DFT results

| formula | case | method | result |
|---|---|---|---|
| calcite calcium carbonate | at 5 GPa | r2SCAN+rVV10 | harmonic mean of the directional hole effective masses 2.488 m_e |
| Heusler LuPd₂In | - | LDA | enthalpy of formation -0.9 eV/atom |